DFT results

| crystal | theory | remark | result |
|---|---|---|---|
| F-transfer step from adsorbed Zn(C2H5)F to the Mo(110) surface, Zn(C2H5)F* → Zn(C2H5)* + F* | harmonic transition-state theory on r2SCAN+rVV10//rev-vdW-DF2 | the same calculation in rev-vdW-DF2 missed its lab check on barriers; no saddle, as the path falls straight to the products | common logarithm of the rate constant of the back reaction in s⁻¹ per site, at 300 °C and unit coverages 8.7; log10 of the reactive sticking probability at 300 °C 0.0 |
| conversion of surface-bound Al(CH3)3 and RuF5 into surface-bound Al(CH3)3F and RuF4 on Ru(0001) | harmonic transition-state theory on r2SCAN+rVV10//rev-vdW-DF2 | the same calculation in rev-vdW-DF2 missed its lab check on barriers; a bond is so stretched that an adsorbate may be little more than its pieces; a pose with a barely broken bond is lower; a lower path, on which other bonds change too, may exist; no saddle, as the path falls straight to the products; further bonds break past the saddle | common logarithm of the rate constant of the back reaction in s⁻¹ per site, at 300 °C and unit coverages -6.8 |
| reaction of adsorbed NH3 with adsorbed Br to give adsorbed NH2 and HBr on the Si-terminated hexagonal MoSi2(10-11) surface | harmonic transition-state theory on RPBE//rev-vdW-DF2 | - | common logarithm of the rate constant of the back reaction in s⁻¹ per site, at 300 °C and unit coverages 7.1 |